1. alpha-quartz SiO2 (P3_221), Sn–C defect pair (Sn_Si–C_O), charge +1, spin 1/2, about C1 symmetry, nucleus: Si with 4 O at 1.59 to 1.70 Å, 2.93 Å from the atom with the most spin: r²SCAN on HSE06 geometries (remark: this charge is never the stable one) net spin on the atom (in its Voronoi cell) 0.008 electrons
2. organosilicate glass (SiCOH) with CH3/Si = 1 (Si22C22O33H66 model), reaction Si-CH3 + H2O → Si-OH + CH4 of one molecule with one Si-CH3 bond, at one 1.84 Å bond picked as typical, with the attacked Si bonded to 3 O and 1 C, and the leaving C to 3 H and 1 Si at angles of 111°, 111° and 111° to the bond: transition-state theory on r²SCAN+rVV10 (remark: not checked against measurements; the glass is a bond-switching model; may be several orders of magnitude too high; no tunnelling or back reaction) log10 of the rate constant in s⁻¹ (once the molecule is beside the bond, 25 °C) -25.8, log10 of the rate per bond in s⁻¹ (in equilibrium with the gas at 1 bar, 25 °C) -25.8
3. gas-phase dissociative ionization e⁻ + HfF4(thf) → HfF3(thf)⁺ + F + 2 e⁻, thf: tetrahydrofuran: B2GP-PLYP-D3(BJ)//ωB97X-D3(BJ) (remark: not checked against measurements) thermochemical threshold energy at 0 K 12.31 eV
4. NiSi (Pnma), free-standing 1.26 nm diameter [001] nanowire, 58 atoms per repeat, as Ni29Si29, 300 K, current along the wire: PBEsol on rescaled r²SCAN geometries (remark: not checked against measurements; partly reconstructed from the ideal cut) ballistic conductance 5.10 G₀, ballistic conductance per cross-sectional area 0.321 ×10¹⁵ S/m², ratio to the bulk's ballistic conductance per area 0.628, ratio to the bulk's conductivity (at the same constant relaxation time) 0.224
5. supported Al_6 cluster on bare MgO(100), lowest heaped or upright form: r²SCAN+rVV10 shortest Al-Al distance within the cluster 2.51 Å, shortest distance to a surface O atom 1.97 Å, net Hirshfeld spin moment on the cluster 0.0 μB, adhesion energy against the free cluster frozen in this shape (positive if bound) 4.78 eV
6. ligand-loss step on N/Ti-terminated TiN(100) (Ti(HN(CH3)2)(NH)* → Ti(NH)* + HN(CH3)2*): rev-vdW-DF2 (remark: this method puts whole depositions too far uphill) reaction energy (each species adsorbed separately) 0.43 eV
7. zinc blende ZnO with Mg on 75% of the cation sites, stress-free, one quasi-random Mg36Zn12O48 cell: DFT-PBEsol (remark: not checked against measurements) lattice constant a 4.564 Å
8. Al–I bond cleavage in Al(CH3CH(CH3)O)I* to give Al(CH3CH(CH3)O)* + I* on Al-terminated γ-TiAl(110): optB88-vdW//rev-vdW-DF2 (remark: the same calculation in rev-vdW-DF2 missed its lab check; the top lies below the separated reactants or products) activation barrier from the adsorbed reactant 0.68 eV
9. unsupported 12-cation-layer HfO2 (110) slab cleaved from the cubic Fm-3m phase, bare, held to its symmetry: r²SCAN+rVV10 (remark: not checked against measurements; keeps its phase only while its symmetry is held) mean bond length in cation layer 1 (counted from the surface, mean of both faces) 2.103 Å, mean bond length in cation layer 2 (counted from the surface, mean of both faces) 2.177 Å, mean bond length in cation layer 3 (counted from the surface, mean of both faces) 2.178 Å, mean bond length in cation layer 4 (counted from the surface, mean of both faces) 2.182 Å, mean bond length in cation layer 5 (counted from the surface, mean of both faces) 2.181 Å, mean bond length in cation layer 6 (counted from the surface, mean of both faces) 2.182 Å
10. HCHO(a) → CH2(a) + O(a) on CoSi(100)-Co/Si: rev-vdW-DF2 (remark: not checked against measurements) reaction energy (each species adsorbed separately) -0.47 eV
11. charge-compensated Gd/Ga co-doped polar orthorhombic Hf0.5Zr0.5O2 (Pca2_1) with Gd on 3.12% and Ga on 3.12% of cation sites and vacancies on 1.56% of O sites, stress-free, one quasi-random Hf15Zr15GdGaO63 cell, uniform polarization reversal with oxygen crossing the cation planes, through Pbcm: r²SCAN+rVV10 (remark: not checked against measurements) switching barrier 134.3 meV per formula unit, energy of the reversed state relative to the start, with the dopants left in place 6.6 meV per formula unit, spontaneous polarization (half the charge switched along c) 68.0 μC/cm²
12. gaseous MoOCl(NEt2), name: chloro(diethylamido)oxomolybdenum: B2GP-PLYP-D3(BJ)//ωB97X-D3(BJ) (remark: the singlet is spin-contaminated, so the true gap may differ much; a ground state's spin is unsure) electronic energy of the singlet relative to the triplet 0.08 eV